zinc-blende GaAs [F-43m], Si on Ga's site next to a vacancy of Ga, charge 0, spin 1, about C1 symmetry, nucleus: As with 4 Ga at 2.45 to 2.48 Å, 4.02 Å from the atom with the most spin
functional: PBEsol on HSE06 geometries
remark: the ground state is unsure
⁷⁵As nuclear quadrupole coupling constant: 9.44 MHz
local spin population from Voronoi analysis: 0.040 electrons